Computed values

At the LDA on r²SCAN+rVV10 geometries level, a short-circuited capacitor of tetragonal P4mm PbZr₀.₅Ti₀.₅O₃(001) with O-terminated RuO₂(101) electrodes (11 cation planes thick, ending in (Zr,Ti)O2, ordered alloy, rutile RuO2 strained to fit the film, abrupt single-domain model) (remark: not checked against measurements; the electrode is strained by up to 5.5%; an electrode reconstructed; sensitive to spin) shows an E⊥ in the film (normal to the film plane, negative if opposing P) of -5.0 MV/cm.
According to r²SCAN + one-dimensional multiphonon theory with HSE06 coupling, the (S(O) + V(O)) complex in wurtzite zinc oxide [P6₃mc, #186] (spin magnetic moments of 1 and 0 μB in charge states +1 and 0, respectively) (remark: one charge is never the lowest (negative U); other routes probably dominate; such values missed their lab check badly, and real capture can be far faster) has a direct multiphonon-emission cross section for valence-band hole capture at 300 K, q = 0 of 3.5e-17 cm².
According to HSE06 ΔSCF, a Ga atom (bonded to 3 N at 1.95 to 2.00 Å; 1.9 Å from the defect's centre; 3.5 Å into the GaN from the interface at the Ga face (0001) of GaN) at an N vacancy (charge 0; spin moment 1 μB; 4.2 Å into the GaN from the interface at the Ga face (0001) of GaN) in a stack of pseudomorphic Al0.25Ga0.75N on GaN(0001) (remark: atoms' shifts narrowly missed their lab check; one small model of the interface; the alloy is an ordered stand-in; the mean of any spin-split line) has a Ga 2p CLS vs. the mean BE in the defect-free GaN interior of -0.21 eV.
According to r²SCAN+rVV10, the reaction Si-O + HBr → Si-Br + H-O of one molecule with one Si-O bond in Si₂₈B₆P₄O₇₅ model of BPSG with three B and two P for every 14 Si (at one 1.62 Å bond picked for a low transition state, with the attacked Si bonded to 4 O, and the leaving O to 1 B and 1 Si at an angle of 123° to the bond, with the molecule beside it, before it reacts) (remark: the glass is a bond-switching model) has an attacked-Si Bader charge of 3.26 e, an AIM charge on the departing oxygen atom of -1.62 e, a Bader charge of the molecule-derived Br of -0.17 e and a Bader charge of the transferred hydrogen of 0.20 e.
At the r²SCAN ΔSCF on r²SCAN+rVV10 geometries level, a C atom (in C2H6AlCl; bonded to 3 H and Al; one of 2 alike) of reacted AlMe2Cl (turned into C2H6AlClF (with F from the slab, on Si)) on Si(111) slab with every first-layer Si singly terminated by F (adsorption density 0.87 nm⁻²) (remark: not checked against measurements; an idealized termination; other products may be lower) shows a C 1s core-level shift (CLS) referenced to C coordinated by 3 H and Al in the free AlMe2Cl molecule of -0.81 eV, a ΔEIS(C 1s) vs. C bonded to 3 H and Al in gaseous AlMe2Cl of 0.31 eV and a final-state part of the C 1s binding-energy shift vs. C bonded to 3 H and Al in gas-phase AlMe2Cl of -1.12 eV.
At the harmonic transition-state theory on optB88-vdW//rev-vdW-DF2 level, the reaction Ru(Me-amd)2(CO)2* → Ru(Me-amd)(CO)2* + Me-amd* on Al-terminated RuAl(100) precovered with 22.3 Ru per nm² (1.61 nm² cell, Me-amd: N,N'-dimethylacetamidinate) (remark: the same calculation in rev-vdW-DF2 missed its lab check on clean surfaces' barriers; the surface itself rearranges; the layer rearranges into a higher form than its reference, and a lower one may exist; the search may have missed a lower arrangement of the layer; no saddle, as the path falls straight to the products; may be too fast, as any rise to the separated fragments isn't counted) shows a log10 γ at 300 °C, γ = reaction probability per gas-surface collision of 0.0.
At the r²SCAN level, an O atom (bonded to 3 In and 1 Zn; 3.40 Å from the defect) at an O vacancy with one H 2.1 Å away (charge -1; as H on metal; the missing O was bonded to 3 In and 1 Zn; the metals nearest to the vacant site are Zn at 1.7 Å, In at 1.7 Å, In at 2.1 Å, In at 2.6 Å and Zn at 3.6 Å) in a-In–Ga–Zn–O with cation ratio In:Ga:Zn = 2:1:2 (remark: such values missed their lab check; a learned potential made the glass; it may ionize in a larger cell; metals trap two of the electrons, and in HSE06 such forms are almost never as stable as charge +1) shows a ¹⁷O quadrupolar coupling constant C_Q of -3.12 MHz and an asymmetry parameter η of the electric field gradient tensor of 0.63.
At the transition-state theory on RPBE level, an isolated Co adatom at the B-type step (triangular microfacet) on Ni(111) (remark: the same calculation in r2SCAN+rVV10 missed its lab check on barriers; the adatom is metastable, as it's lower once it enters or rearranges the surface) shows a downhill hop rate across the step edge, per path, 25 °C of 59 s⁻¹, a downhill hop rate across the step edge, per path, 100 °C of 7900 s⁻¹, a downhill hop rate across the step edge, per path, 250 °C of 2.1e+06 s⁻¹ and a downhill hop rate across the step edge, per path, 400 °C of 4.6e+07 s⁻¹.
According to HSE06, the Re(Al) defect in tetragonal ordered In₀.₅Al₀.₅P [P4̄m2, #115] (remark: a charge may not be stable) has a highest stable defect charge state of 2 e.
According to harmonic transition-state theory on r²SCAN+rVV10//rev-vdW-DF2, the reaction SiH3Cl* → SiH2Cl* + H* on Si-terminated CoSi2(111) precovered with 2.7 Me-amd per nm² (1.49 nm² cell, Me-amd: N,N'-dimethylacetamidinate) (remark: the same calculation in rev-vdW-DF2 missed its lab check on clean surfaces' barriers; the layer has a lower arrangement that the search missed; any barrier to entering the layer is left out; DFT didn't follow the whole path) has a decadic logarithm of the reactive sticking coefficient at 300 °C in the absence of blocking by the layer of -1.9.
According to r²SCAN, an O atom (bonded to 3 In and 1 Zn; 3.04 Å from the defect) at an O vacancy holding two H (charge 0; as two H on metals; the missing O was bonded to 3 In and 1 Ga; nearest metals Ga at 1.8 Å, In at 2.3 Å, In at 2.4 Å, In at 2.5 Å and In at 3.6 Å) in a-In–Ga–Zn–O with cation ratio In:Ga:Zn = 10:1:1 (remark: not checked against measurements; a learned potential made the glass; includes a lasting rearrangement of the glass; with the core hole its sign may differ) has an O 1s binding energy shift in the initial-state approximation, relative to the O mean in the pristine film of 0.03 eV and an initial-state oxygen 1s core-electron binding energy minus that of the same atom without the defect of -0.24 eV.
At the r²SCAN level, the Ir(In) defect in bixbyite indium oxide [Ia3̄, #206] (In sublattice position coordinated by 6 O atoms, mean separation 2.18 Å, total spin magnetization 3 μB (charge state +3), 2 μB (charge state +2)) (remark: one charge would lose its carrier to a band; the host also self-traps holes; such energies were too low in their lab check) shows a vertical optical ionization energy, hole to the valence band, initial charge state +3 of 0.51 eV.